Within r2SCAN meta-GGA, Re at the Σ13 symmetric tilt grain boundary of bcc Mo with boundary plane (510) and tilt axis [001] (solute on the Mo site 3.0 Å away from the interface plane, boundary area of 0.76 nm² per solute atom) (remark: this method missed its lab check) is found to have an impurity segregation energy with respect to the substitutional position in bulk Mo (negative = attractive) of -0.10 eV.